MS-PBEl run on alpha-BaZrP2O8 (space group C2/m), S substituting for O (site 2 of 3), 1 in 32 (remark: doubtful: it includes the strain energy of another functional's geometry) finished: substitution energy = 2.67 eV
GAM run on alpha-Cu3V2O8 (space group P-1), Mn substituting for Cu (4-fold site), 1 in 6 (remark: doubtful: it includes the strain energy of another functional's geometry) finished: substitution energy = -3.14 eV
BEEF-vdW run on Pd₄SiP (space group #70), substitutional Pb on the Si site (PbSi), substituted fraction x = 1/4 finished: substitution energy = 1.58 eV
PET-OMat-S (machine-learned potential) run on RhTi₂ (space group #139), substitutional Lu on the Rh site (LuRh), substituted fraction x = 1/9 finished: substitution energy = 3.20 eV